Simulation summary

Gd₅LiN₂Tl₂ (P4/mmm) by r²SCAN → net magnetic moment 0.00 μB per atom
BC₈N (Pc) by r2SCAN+rVV10 → net magnetic moment 0.00 μB per atom
AgBaC₄Rb (I4mm) by r²SCAN → net magnetic moment 0.00 μB per atom
Pt₃Rb₂Se₄ (Fmmm) by r2SCAN+rVV10 → net magnetic moment 0.00 μB per atom
HoLuS2 (R-3m) by GGA-PBE (remark: 4f moments left out) → net magnetic moment 0.00 μB per atom
PTlZn (P2₁3) by r²SCAN → net magnetic moment 0.00 μB per atom
Ag₂BaO₄ (I4₁/a) by r²SCAN → net magnetic moment 0.00 μB per atom
K6Si2O7 (R-3) by GGA-PBEsol → net magnetic moment 0.00 μB per atom
KMnFeO4 (P21/m) by r2SCAN+U (remark: the magnetic order is undecided) → net magnetic moment 0.29 μB per atom
TiNb4 (I4/mmm) by GGA-PBE → net magnetic moment 0.00 μB per atom
Ca₃GeSi₅Y (Amm2) by r²SCAN → net magnetic moment 0.00 μB per atom
CaP₄Ru₄ (Cmmm) by r2SCAN+rVV10 → net magnetic moment 0.00 μB per atom
D019 Co3Pt (P63/mmc) by r²SCAN → net magnetic moment 1.51 μB per atom
spinel CdIn2Se4 (Fd-3m) by HSE → net magnetic moment 0.00 μB per atom
CaZrNi4 (F-43m) by r²SCAN → net magnetic moment 0.00 μB per atom
indium(III) iodide (C2/m) by optB86b-vdW → net magnetic moment 0.00 μB per atom